Crystal & Space group & System & Theory & Remark & Result \\
\hline
trigonal V$_2$ZrSe$_4$Te$_2$ & P3m1 & FM spin arrangement & mBEEF & - & density of states within about 0.4 eV of the Fermi level 0.530 states/eV per atom; spin polarisation near the Fermi level 61.50 %; largest spin moment on one atom 1.685 μB \\
KFeO3 & R-3 & - & DFT (PBEsol) & - & volume 13.0 Å³/atom \\
monoclinic IrCs$_4$S$_4$ & C2/m & - & revPBE0 & not the ground state & magnetic moment 0.33 μB/atom \\
PCl2 & P-1 & - & PET-OMAD-S+D3(BJ) (machine-learned potential) & - & volume 24.5 Å³/atom \\
Fe2Se3O12 & P21/c & - & DFT (PBEsol) & not the ground state; without LO-TO splitting & highest zone-center phonon 916 cm-1 \\
tetragonal Cu$_3$Co$_4$Ti & I4/mmm & under 9 GPa pressure & GAM & doubtful & computed band gap 0.00 eV \\
full-Heusler Fe$_2$TiGe & - & - & DFT-LDA & - & shear modulus (Hill average) 141.1 GPa; Young's modulus (Hill average) 356.7 GPa; elastic constant C11 440.9 GPa; elastic constant C12 157.2 GPa; elastic constant C44 140.7 GPa; Poisson's ratio (Hill average) 0.264 \\
EuNiCu2 & R3m & - & PET-OMat-S (machine-learned potential) & - & bulk modulus 64 GPa \\
Co3Ru2Si5 & C2/m & - & DFT (PBEsol) & - & volume 11.5 Å³/atom \\
orthorhombic ordered La$_2$Y$_2$Sn$_{0.5}$Ge$_{1.5}$O & Amm2 & - & MACE-MPA-0 (machine-learned potential) & - & volume 25.2 Å³/atom \\
rhombohedral ordered Zr$_{0.5}$Ti$_{0.5}$PdSi & R3m & - & HSE06 hybrid DFT & - & onset of strong absorption (10 per μm) 2.010 eV; reflectance at 589 nm 50.40 %; refractive index at 589 nm 5.733; extinction coefficient at 589 nm 0.949; refractive index at 193 nm 2.003; extinction coefficient at 193 nm 2.194 \\
PbSe2 & Pbcn & - & DFT (PBEsol) & - & volume 29.7 Å³/atom \\
tetragonal VTiO$_4$ & I$\bar{4}$m2 & lattice parameters set to TiNbO$_4$ values & DFT (PBEsol) & - & density of states within about 0.2 eV of the Fermi level 0.609 states/eV per atom; spin polarisation near the Fermi level 96.55 %; largest spin moment on one atom 0.983 μB \\
TaV7 & I4/mmm & - & SevenNet-l3i5 (machine-learned potential) & - & volume 14.0 Å³/atom \\
LiCoO2 & P63/mmc & - & HSE06 hybrid DFT & - & computed smallest direct gap 4.196 eV \\
monoclinic Sn$_4$AtI$_7$ & Cm & lattice parameters set to Pb$_4$AtI$_7$ values & rVV10 & - & electron effective mass 0.29 m_e \\